PET-OMat-S (machine-learned potential) predicts that a (101̄0)-oriented MgTiN₂ surface [R3̄m] (5.2 Å film) has a specific surface energy of 2.46 J/m2.

DFT (r2SCAN) predicts that a Pt(As)[0] center (site 3 of 3) in La₂MnPt₃As₄ [P4̄m2] (30-atom cell) (remark: not the ground state) has an average nearest-neighbor outward relaxation at the defect site of 0.148 angstrom and a maximum atomic displacement in the host lattice of 0.289 angstrom.